Within LAK, Te2Se (No. 1) (remark: doubtful: it includes the strain energy of another functional's geometry) is found to have a mixing energy relative to Te and Se in the P3121 structure of 1.258 meV/atom. Te7Se5 (P1) was studied in HSE06 (remark: doubtful: it includes the strain energy of another functional's geometry), where its mixing energy relative to Te and Se in the P3121 structure equals 10.19 meV/atom. Within PBE, TeSe5 (No. 5) (remark: doubtful: the cell and its end members may not have kept one structure) is found to have a mixing energy relative to Te and Se in the P3121 structure of -2.706 meV/atom. TeSe2 (No. 5) was studied in WC (remark: doubtful: it includes the strain energy of another functional's geometry), where its mixing energy relative to Te and Se in the P3121 structure equals -25.25 meV/atom.